First-principles data

compound	system	functional	remark	mean interatomic distance of the N-Hf bonds to the surface [Å]	mean net Bader charge of the largest adsorbed fragment per molecule [e]	inhibitor-induced change in the dipole moment of the cell, relative to the uninhibited surface, positive if its positive end points away from the surface [e Å]
amorphous HfO2 with 6.7 OH/nm²	inhibitor layer of butylamine (bound by BuNH2 + OH* → C4H10N* + H2O), 1.19 nm² slab cell, inhibitor loading 0.8 molecules/nm²	r2SCAN+rVV10	one patch of a glass that a learned potential made	2.29	-0.62	0.02